Computed values

breaking of the Ge–H bond in Ge(OH)3-H by aqueous OH⁻, 3 further explicit waters, etchant at 1 mol/L, associative path by DLPNO-CCSD(T)/CBS//B3LYP-D4 plus ωB97M-V/SMD solvation (remark: this method missed its lab check) => G_rel of the reactant complex (RC) at 25 °C, with the infinitely separated reactants set to zero 4.1 kJ/mol, first transition-state free energy with respect to infinitely separated reactants (germanium–oxygen bond formation and hydrogen transfer, 25 °C) 39.5 kJ/mol, G_rel of the 1st intermediate (adduct, T = 25 °C, referenced to separated reactants) 16.0 kJ/mol, free energy of the second transition state (Ge–H bond breaking) relative to the isolated reactants at 25 °C 104.0 kJ/mol, G(INT2) − G(separated reactants) at 25 °C (bond broken, new group on the center) 90.3 kJ/mol, ΔG(TS3, H transfer) vs. separated reactants at 25 °C 89.6 kJ/mol
F⁻-mediated splitting of GeHF2-SiH3 (SiGe model cluster) at its Ge–Si bond under aqueous conditions, 3 further explicit waters, etchant at 1 mol/L, associative path by ωB97M-V/SMD//B3LYP-D4 (remark: this method missed its lab check; B3LYP-D4 and ωB97M-V disagree, so the saddle may be misplaced; ωB97M-V's barriers for Ge and SiGe are far above those from measured etch rates) => activation free energy at 25 °C (largest rise from the reactants or any earlier minimum) 145.8 kJ/mol, log10(k_Eyring/s⁻¹) per bond at 25 °C with 1 mol/L etchant -12.7, log_10 of the per-bond second-order Eyring rate constant (M⁻¹ s⁻¹) at 25 °C in the dilute limit -12.7
gaseous POF3, name: phosphoryl fluoride by ωB97M-V without VV10//ωB97X-D3(BJ) => magnitude of the dipole moment 1.88 D
single Al_Si defect 2.7 Å beneath the Si-terminated IrSi(011) surface, axes b < a < c by rev-vdW-DF2 => height of the aluminum atom over the uppermost atoms of the pristine surface -2.57 Å, shift of Al from its lattice site 0.14 Å, shortest Al–Ir distance 2.45 Å, shortest Al–Si distance 2.78 Å, Al Bader charge 2.04 e, maximum relaxation distance of any host atom 0.19 Å
α-cristobalite SiO2 (101) with silanol number αOH = 4.9 nm⁻² (single silanols), Al atom (bonded to 3 C, and to O of the surface) of intact adsorbed Al2Me6, coverage 0.61 per nm² by r2SCAN ΔSCF on r2SCAN+rVV10 geometries (remark: its lab check passed, but had no case like this; partly dissociated, with a bond stretched by over 18%; its calibration, in a metal, may not carry over) => Al 2p3/2 XPS peak position on a binding-energy scale zeroed at the adsorbate-free surface's vacuum level and calibrated with one measured line 78.44 eV
the gas-phase dissociative ionization e⁻ + SnMe(SiH3) → Sn(SiH3) + CH3⁺ + 2 e⁻ by ωB97M-V//ωB97X-D3(BJ) (remark: not checked against measurements) => thermochemical threshold at 0 K 12.02 eV
substitutional nitrogen impurity (N_O) in an amorphous oxide of In and Ga in the atomic ratio 1:2, charge 0, with N bonded to Ga at 1.95 Å, Ga at 1.99 Å, Ga at 2.05 Å, Ga at 2.11 Å by r2SCAN (remark: a learned potential made the glass) => Bader partial charge on that nitrogen -1.26 e
ZrI adsorbed on Si-terminated ZrSi2(021) (axes c < a < b) by RPBE//rev-vdW-DF2 (remark: the same calculation in rev-vdW-DF2 missed its lab check) => formation energy referenced to solid Zr and gas-phase HI and H2 -2.50 eV